At the r²SCAN shifted to the HSE06 gap level, monoclinic La₂BiO₅ (C2, monoclinic) shows a theoretical onset–gap separation (E_onset − E_gap) of 0.55 eV, an optical absorption edge at 10 μm⁻¹ (direct transitions only) of 2.88 eV, a direct contribution to the absorption coefficient at 589 nm of 0.00 per μm and an ideal solar conversion efficiency of a 0.5 micron thick PV cell without phonon-assisted absorption of 8.7 %.
According to r²SCAN+rVV10, orthorhombic Sr₂ZnBiSb (Cmc2₁, orthorhombic) has a B/G ratio of 1.72, a longitudinal wave speed cL of 3.27 km s⁻¹, a transverse acoustic velocity of 1.87 km s⁻¹, a mean sound velocity vm of 2.08 km s⁻¹, a Debye temperature (ΘD) of 194 K and a κph,min of 0.38 W/m-K.
According to DFT-r2SCAN, rhombohedral BaSr₂(AsO₄)₂ (R3̄m, rhombohedral) has a r2SCAN-calculated gap in the absence of spin-orbit effects of 4.98 eV.
According to DFT-r2SCAN, orthorhombic Zr₃PdPt₂In₂Ga (Amm2, orthorhombic) has an elastic stiffness C44 of 73.0 GPa, an elastic stiffness C55 of 84.6 GPa and an elastic stiffness C66 of 80.9 GPa.
At the DFT-r2SCAN level, tetragonal CuAgAu₂ (I4/mmm, tetragonal) shows an Ag–Au nearest-neighbor distance of 2.82 Å and a Cu–Au nearest-neighbor distance of 2.82 Å.
At the DFT-r2SCAN level, tetragonal TlBi₂O₄Cl (P4/mmm, tetragonal) shows a theoretical Eg^dir of 2.33 eV and a theoretical SOC-corrected band gap of 1.64 eV.
According to DFT-r2SCAN, Cu6AuIn (P-6m2) has a theoretical E_gap of 0.00 eV.
At the DFT-r2SCAN level, triclinic Ca₂ZnF₈ (P1̄, triclinic) shows a mean Ca Bader volume of 11.5 Å^3, a mean Zn Bader volume of 8.2 Å^3 and a mean F Bader volume of 14.4 Å^3.
According to DFT-r2SCAN, orthorhombic Ti₃Pd₄In (Pmma, orthorhombic) has a volume per atom of 16.0 Å³ per atom.
At the r²SCAN+rVV10 level, orthorhombic SrAgScTe₃ (Cmcm, orthorhombic) shows a formation energy per atom of -1.28 eV atom⁻¹.
According to DFT-r2SCAN, Ca2Rh4GeAs3 (P-4m2) has an elastic stiffness C11 of 175 GPa, an elastic stiffness C12 of 93.4 GPa, an elastic stiffness C13 of 109 GPa, an elastic stiffness C33 of 202 GPa, an elastic stiffness C44 of 50.1 GPa and an elastic stiffness C66 of 47.0 GPa.
According to r²SCAN+rVV10, CmH2I (R-3m) has a hole effective mass in the ab plane of 0.62 m₀ and an effective hole mass along the crystallographic c axis of 15 m₀.
At the DFT-r2SCAN level, tetragonal Sr₂Pd₃AuSb₄ (P4̄m2, tetragonal) shows a spectral width of the hyperbolic regime of 0.00 eV and an average interband ε₂ between 800 and 2500 nm of 34.
At the DFT-r2SCAN level, tetragonal Ti₅MoSn₂ (I4/mmm, tetragonal) shows a theoretical E_gap of 0.00 eV.
At the DFT-r2SCAN level, tetragonal Ti₂FeIr (P4/mmm, tetragonal) shows a net spin moment of 0.21 Bohr magnetons per atom.
According to DFT-r2SCAN, orthorhombic Cs₂Li₁₄Pb₃O₁₄ (Immm, orthorhombic) has an electron effective mass along [100] of 0.46 m₀, an electron effective mass along the b axis of 0.72 m₀ and an electron effective mass along c of 0.79 m₀.